Formula	Symmetry	System	Theory	Remark	Result
α-gallium(III) nitride	-	Mg–Zn defect pair (MgGa–ZnGa), most stable geometry for each charge state	DD-r²SCAN	not checked against measurements	lowest principal value of the elastic dipole (positive if it expands the crystal) (charge 0) 4.6 eV; middle principal value of the elastic dipole (positive if it expands the crystal) (charge 0) 5.0 eV; highest principal value of the elastic dipole (positive if it expands the crystal) (charge 0) 10.0 eV
monoclinic hafnium dioxide	-	In–S defect pair (InHf–SO), most stable geometry for each charge state	hybrid DFT (HSE06)	not checked against measurements	lowest principal value of the elastic dipole (positive if it expands the crystal) (charge +3, Fermi level at the valence band top) 11.0 eV; middle principal value of the elastic dipole (positive if it expands the crystal) (charge +3, Fermi level at the valence band top) 21.4 eV; highest principal value of the elastic dipole (positive if it expands the crystal) (charge +3, Fermi level at the valence band top) 31.1 eV
monoclinic zirconium oxide	#14	La–H defect pair (La_{Zr}–Hᵢ), most stable geometry for each charge state	DFT (r2SCAN)	not checked against measurements	lowest principal value of the elastic dipole (positive if it expands the crystal) (charge -2, Fermi level at the valence band top) 14.6 eV; middle principal value of the elastic dipole (positive if it expands the crystal) (charge -2, Fermi level at the valence band top) 17.1 eV; highest principal value of the elastic dipole (positive if it expands the crystal) (charge -2, Fermi level at the valence band top) 25.7 eV
4H-silicon carbide	-	Sc–O defect pair (Sc_{Si}–Oᵢ), most stable geometry for each charge state	DD-r²SCAN	not checked against measurements	lowest principal value of the elastic dipole (positive if it expands the crystal) (charge -1, Fermi level at the valence band top) 15.1 eV; middle principal value of the elastic dipole (positive if it expands the crystal) (charge -1, Fermi level at the valence band top) 24.1 eV; highest principal value of the elastic dipole (positive if it expands the crystal) (charge -1, Fermi level at the valence band top) 45.2 eV
wurtzite aluminum nitride	-	Ge–Li defect pair (GeAl–LiAl), most stable geometry for each charge state	hybrid DFT (HSE06)	not checked against measurements	lowest principal value of the elastic dipole (positive if it expands the crystal) (charge -1, Fermi level at the valence band top) -2.3 eV; middle principal value of the elastic dipole (positive if it expands the crystal) (charge -1, Fermi level at the valence band top) 8.3 eV; highest principal value of the elastic dipole (positive if it expands the crystal) (charge -1, Fermi level at the valence band top) 8.6 eV